DFT results

Compound; Method; Remark; Migration energy of the substitutional cobalt–ruthenium vacancy complex along [-12-1-3] [eV]; Migration barrier of the pair of substitutional Co and a vacancy on Ru sites (in the plane, perpendicular to [-12-1-3]) [eV]; Co interstitial/interstitialcy migration energy, [-12-1-3] direction [eV]; Migration barrier of the Co interstitial or interstitialcy (in the plane, perpendicular to [-12-1-3]) [eV]
Co diffusion along the (21-31) twin boundary in hcp Ru; PBEsol; the same calculation in r2SCAN missed its lab check; 1.44; 2.26; 1.63; 2.18